{"compound": "Rb6SnCl8", "space_group": "R-3", "method": "r²SCAN+rVV10 shifted to the HSE06 gap", "refractive index at long wavelengths": 1.69, "electronic permittivity": 2.84, "refractive index at 589 nm": 1.72, "birefringence at long wavelengths": 0.003, "birefringence at 589 nm": 0.003, "Abbe number": 26}
{"compound": "Zr6NiAu2", "space_group": "P-62m", "method": "DFT-r2SCAN", "shear modulus [GPa]": 25.3, "Young's modulus [GPa]": 71.1, "Poisson ratio": 0.40, "density [g/cm³]": 9.10, "hydrostatic bulk modulus [GPa]": 121, "universal anisotropy index": 0.26}
{"compound": "monoclinic CuMgScSe3", "space_group": "P2_1/m", "method": "DFT-r2SCAN", "hole mass (along b) [m_e]": 0.26, "hole mass (at 2° from a) [m_e]": 2.5, "hole mass (at 2° from the normal to the ab plane) [m_e]": 45}
{"compound": "InVF4", "space_group": "C2/c", "method": "r²SCAN+U shifted to the HSE06 gap", "calculated onset above band gap [eV]": 0.04, "onset of direct absorption at 10 per μm [eV]": 4.20, "direct absorption at 589 nm [per μm]": 0.00, "efficiency of an ideal solar cell 0.5 μm thick by direct absorption [%]": 13.7}